Computed values

α-Al2O3, Mn incorporated on the Al sublattice (MnAl), charge 0, spin 2, about C1 symmetry, nucleus: O with 3 Al at 1.83 to 1.96 Å and 1 Mn at 2.08 Å, 2.08 Å from the atom with the most spin / PBEsol on HSE06 geometries / isotropic ¹⁷O hyperfine coupling a -11.0 MHz / axial ¹⁷O hyperfine coupling b (A∥ = a + 2b) -2.04 MHz / quadrupole coupling eQVzz/h of ¹⁷O 2.12 MHz / net spin on the atom (in its Voronoi cell) 0.065 electrons
gas-phase ligand exchange Cu(P(CH3)3)(acac) + BH3 → CuH(P(CH3)3) + BH2OC(CH3)(CHC(CH3)(O)), acac: acetylacetonate / transition-state theory with Eckart tunneling on ωB97M-V//ωB97X-D3(BJ) (remark: not checked against measurements) / log10 of the reaction probability per collision (100 °C, high-pressure limit) -6.7 / log10 of the reaction probability per collision (200 °C, high-pressure limit) -6.4 / log10 of the reaction probability per collision (300 °C, high-pressure limit) -6.1 / log10 of the reaction probability per collision (400 °C, high-pressure limit) -5.9
gaseous NiCpH, name: (cyclopentadienyl)hydridonickel / G0W0@ωB97X-D3(BJ)//ωB97X-D3(BJ) (remark: not checked against measurements) / binding energy of occupied level 19 (counted from the highest, with levels of like energy grouped) 14.2 eV / binding energy of occupied level 20 (counted from the highest, with levels of like energy grouped) 14.3 eV / binding energy of occupied level 21 (counted from the highest, with levels of like energy grouped) 18.0 eV / binding energy of occupied level 22 (counted from the highest, with levels of like energy grouped) 18.4 eV / binding energy of occupied level 23 (counted from the highest, with levels of like energy grouped) 23.0 eV / binding energy of occupied level 24 (counted from the highest, with levels of like energy grouped) 27.6 eV
(CH3)3CNH2 adsorbed on the MeCp-precovered Rh(111) surface (1.9 MeCp/nm²), slab cell with a surface area of 1.57 nm² / r2SCAN+rVV10//rev-vdW-DF2 (remark: the same calculation in rev-vdW-DF2 missed its lab check on clean surfaces; the slab's lower magnetic state isn't used) / adsorption energy (negative if bound) -1.44 eV
encounter complex in the gas-phase protolytic reaction of W(OH)F5 with H2O yielding W(OH)2F4 and HF, singlet state / PBE0-D3(BJ)//ωB97X-D3(BJ) (remark: not checked against measurements) / enthalpy at 298 K relative to the separated reactants -47.5 kJ/mol
monolayer boron phosphide on a polar monolayer of α-In2Se3-type Ga2S3, 2×2 on √3×√3 cells, rotated by 30°, the polar layer strained to fit, as the polar layer's dipole switches from away from boron phosphide to toward it / rev-vdW-DF2 (remark: not checked against measurements; rough, as the gap is nearly or fully closed) / change in energy 1.07 meV/Å² / change in the electrostatic potential step (vacuum above minus below) 2.419 V / change in the mean electrostatic potential at boron phosphide's atoms relative to the polar layer's 1.079 V
Si(100)-2×1 fully covered by Cl-Si-Si-Cl dimers, one impact of a neutral 25 eV Xe atom, incidence normal to the surface, impact site 0.1 Å from the uppermost Si atom, passing 0.75 Å from Cl sitting 1.9 Å above the top and 0.10 Å from Si sitting at the top, target at 0 K, taken at the strongest force on the projectile / PBEsol on r2SCAN geometries (remark: not checked against measurements; one trajectory, not a mean) / potential energy (relative to the slab at rest and the projectile far away) 5.86 eV
diamond (Fd-3m) with Al on 0.781% of the C sites (1.4×10²¹ cm⁻³), periodic array of neutral dopants, at the undoped r2SCAN lattice, no spin-orbit coupling / HSE06 on r2SCAN geometries (remark: not checked against measurements; its carriers are neither clearly free nor bound; the valence band edge is ill-defined) / computed mean energy of the majority-spin impurity band in the gap (above the valence band edge) 0.07 eV / computed bottom of the majority-spin impurity band in the gap (above the valence band edge) -0.10 eV / computed top of the majority-spin impurity band in the gap (above the valence band edge) 0.35 eV / filling of the majority-spin impurity band in the gap 100 % / share on Al of the majority-spin impurity band in the gap 11 % / share on Al's neighbors of the majority-spin impurity band in the gap 28 %
InP (No. 216), ordered substitutional alloy with Si occupying 1/8 of the P sites, neutral In8P7Si supercell, space group F-43m, (111)[11-2] shear, all other stress components relaxed / RPBE / true shear stress (at 21% shear strain) 3.08 GPa / true shear stress (at 24.5% shear strain) 3.40 GPa / true shear stress (at 28% shear strain) 3.66 GPa / true shear stress (at 31.5% shear strain) 3.86 GPa / true shear stress (at 35% shear strain) 4.01 GPa / true shear stress (at 38.5% shear strain) 4.06 GPa
O vacancy holding one H in amorphous In-W oxide (In:W = 5:1) / HISS (remark: a learned potential made the glass; not checked against measurements) / standard deviation over sites of the reaction energy per H of filling the vacancy from H2 gas (charge 0 when empty and +1 when filled, Fermi level at the conduction band minimum) 1.02 eV
ZrN (No. 225), fully relaxed (110)[1-10] shear deformation / RPBE / true shear stress (at 1.4% shear strain) 2.62 GPa / true shear stress (at 3.5% shear strain) 6.58 GPa / true shear stress (at 7% shear strain) 13.0 GPa / true shear stress (at 10.5% shear strain) 18.3 GPa
amorphous Al2O3/amorphous InGa3Zn2O8 heterostructure, Al atom (bonded to 1 H at 1.64 Å and 3 O at 1.72 to 1.78 Å; bonded to the added H; 1.8 Å into the amorphous Al2O3 from the interface) at an O vacancy with added 2 H (charge +2; 0.1 Å into the amorphous Al2O3 from the interface) in a stack / HSE06 ΔSCF (remark: atoms' shifts narrowly missed their lab check; one small model of the interface; includes a wider rearrangement of the stack; the frozen core made Al's shifts 12% off in test molecules) / core-level Al 2p binding-energy shift (relative to the mean line inside the amorphous Al2O3 without the defect) 0.56 eV
perovskite-phase BaTiO3 with Ca occupying 1 of the Ba sites and Zr occupying 1 of the Ti sites in 8 formula units, R3m, one SQS, σij = 0 / DD-PBE0 on r2SCAN+rVV10 geometries (remark: not checked against measurements) / computed band gap 4.06 eV
CoAl (No. 221), relaxed shear on the (110) plane in the [001] direction at a fixed hydrostatic pressure of −2 GPa, stress and strain measured from equilibrium at that pressure / r²SCAN (remark: run without spin, though a magnetic state lies lower at the highest stress) / strain normal to the plane (at 21% shear strain) 4.9 % / strain normal to the plane (at 24.5% shear strain) 6.2 % / strain normal to the plane (at 28% shear strain) 7.6 % / strain normal to the plane (at 31.5% shear strain) 9.0 % / strain normal to the plane (at 35% shear strain) 10.4 %
Al on Si's site near the interface of SiO2 on the polar faces of 4H-SiC, 1.3 Å into the amorphous SiO2 from interface 2, the C face, (000-1), of 4H-SiC against SiO2, at a site bonded to 1 C + 3 O / HSE (remark: one site in one model; this method missed its lab check) / transition level above valence band of 4H-SiC (+1/0) 0.11 eV / transition level below conduction band of 4H-SiC (+1/0) 3.02 eV / transition level above valence band of amorphous SiO2 (+1/0) 2.41 eV / transition level below conduction band of amorphous SiO2 (+1/0) 5.06 eV / transition level above valence band of 4H-SiC (0/-1) 0.36 eV / transition level below conduction band of 4H-SiC (0/-1) 2.78 eV
interstitial H in amorphous In-Sn-Zn oxide (In:Sn:Zn = 1:1:1), charge -1, as a hydroxyl whose O is bonded to Zn at 1.97 Å, Sn at 2.08 Å, with the next O 1.98 Å from H / r²SCAN (remark: a learned potential made the glass; this method's wavenumbers just missed their lab check) / harmonic O-H stretch wavenumber 3406 cm-1 / O-H bond length 0.983 Å / Bader charge of H 0.62 e
amorphous indium gallium zinc oxide with an atomic ratio of In:Ga:Zn = 10:1:1, O atom (neighbours Ga at 1.89 Å (which has 4 O), In at 2.13 Å (5 O), In at 2.19 Å (6 O)), defect-free quenched configuration #5, spectral broadening 1 eV, measured ZnO peak used as the energy calibration standard / r2SCAN with a full core hole (remark: not checked against measurements; a learned potential made the glass) / peak cross-section of the O K-edge absorption (1st of 3 peaks) 0.90 Mb / peak cross-section of the O K-edge absorption (2nd of 3 peaks) 0.95 Mb / peak cross-section of the O K-edge absorption (3rd of 3 peaks) 0.38 Mb
TiSi2 (No. 70), freestanding 0.87-nm-thick (111)-oriented thin film, a<b<c axis convention, 14 atomic layers, both sides ending in Si with the cut 0.28 Å above the next Si layer, ordered layer of adsorbed F (4.4 atoms/nm²) on the top surface, evaluated at 300 K for current along [1-10] / RPBE on rescaled r2SCAN geometries (remark: not checked against measurements) / ballistic conductance per width 4.04 G₀/nm / ballistic conductance per cross-sectional area 0.357 ×10¹⁵ S/m² / ratio to the bulk's ballistic conductance per area 0.582 / ratio to the bulk's conductivity (at the same constant relaxation time) 0.306
PdSi (Pnma), free-standing 0.86 nm thick (010) film, 5 atomic layers, 300 K, current along [100] / PBEsol + non-self-consistent spin-orbit coupling on rescaled r2SCAN geometries (remark: not checked against measurements) / ballistic conductance per width 5.25 G₀/nm / ballistic conductance per cross-sectional area 0.474 ×10¹⁵ S/m² / ratio to the bulk's ballistic conductance per area 0.789 / ratio to the bulk's conductivity (at the same constant relaxation time) 0.376
glassy ZrO2, reaction Zr-O + CH3OH → Zr-OCH3 + H-O of one molecule with one Zr-O bond, at one representative 2.38 Å Zr–O bond, attacked Zr coordinated by 6 O, leaving O by 4 Zr at 86°, 92° and 92° to that bond / rev-vdW-DF2 on r2SCAN+rVV10 geometries (remark: the same calculation in r2SCAN+rVV10 missed its lab check on reaction energies; a learned potential made the glass; other bonds change too; the search is unsure in glasses with a metal; the molecule splits at another bond first) / reaction energy (from the free gas and the empty glass, negative if favourable) 2.50 eV
Si-doped m-Hf0.75Zr0.25O2 (P21/c), 3.12 cat% Si, zero stress, one Hf23Zr8SiO64 special quasirandom structure (SQS) / HSE06 on r2SCAN+rVV10 geometries (remark: not checked against measurements) / computed band gap (counting any defect levels) 5.50 eV
amorphous Si2N2O, reaction Si-O + CH3OH → Si-OCH3 + H-O of one molecule with one Si-O bond, at one 1.63 Å bond picked for a low transition state, with the attacked Si bonded to 3 O and 1 N, and the leaving O to 2 Si at an angle of 122° to the bond / r2SCAN on r2SCAN+rVV10 geometries (remark: not checked against measurements; a learned potential made the glass) / energy of the molecule beside the bond before it reacts (relative to the free gas and the empty glass) -0.18 eV
1L WS2 covered by amorphous HfO2, Hf atom (bonded to 5 O at 1.92 to 2.19 Å; 2.5 Å from the defect's centre; 6.7 Å into the amorphous HfO2 from the interface) at an O vacancy (charge +2; 5.2 Å into the amorphous HfO2 from the interface) in a stack / PBEsol ΔSCF on HSE06+D3(BJ) geometries (remark: atoms' shifts narrowly missed their lab check; one small model of the interface; includes a wider rearrangement of the stack; the frozen core made Hf's shifts 21% too large in test molecules) / core-level Hf 4f binding-energy shift (relative to the mean line inside the amorphous HfO2 without the defect) 0.70 eV / initial-state part of the Hf 4f shift (relative to the mean line inside the amorphous HfO2 without the defect) 0.67 eV / final-state (screening) part of the Hf 4f shift (relative to the mean line inside the amorphous HfO2 without the defect) 0.03 eV
p(2×2) asymmetric-dimer phase of bare Ge(100), band of the umbrella of CH3 bonded to Si (3 modes per cell) at the reacting site after the step SiMe3(NMe2) → SiMe3* + NMe2*, 1.3 nm² per periodic cell / r2SCAN+rVV10 (remark: the product may have lower forms) / harmonic wavenumber (intensity-weighted mean) 1250 cm-1 / harmonic wavenumber with D in place of H 988 cm-1